methylated amorphous SiO2 with 2.8 Si-CH3/nm² and 1.4 OH/nm² (model of SiOCH), pyridine adsorbed, lateral cell area: 1.45 nm² by transition-state theory on ωB97M-V//r²SCAN+rVV10 (remark: not checked against measurements; one patch of a glass that a learned potential made; the slab may have a lower form) → molecular desorption activation energy from the local Arrhenius slope at 250 °C 0.72 eV, log10[k_des,mol (s⁻¹)] at 150 °C 8.0, log10[k_des,mol (s⁻¹)] at 250 °C 9.6, log10[k_des,mol (s⁻¹)] at 350 °C 10.7, log10[k_des,mol (s⁻¹)] at 450 °C 11.5